Simulation summary

DFT-r2SCAN predicts that a Mo_V center (site 1 of 4) in V2O3F3 [#1] (1 in 12) has a theoretical widest gap near the Fermi level of 1.146 eV and a theoretical gap between filled and empty levels of 0.659 eV.
rev-vdW-DF2 predicts that a 2D sheet of PbFCl-type BiOBr (1 layer) has an ionization potential of 7.46 eV. When BiOBr (P4/nmm) is measured, the ionisation energy is 5.94 eV (as-prepared powder, UPS).
CAM-B3LYP predicts that α-Li2O has a theoretical widest gap near the Fermi level of 10.02 eV and a theoretical gap between filled and empty levels of 10.02 eV. As measured, it has a band gap of 8.0 eV (single crystal).
HSE03 gives GaIn2P2As(010) [#8] (6.1 Å film) an ionization potential of 5.45 eV.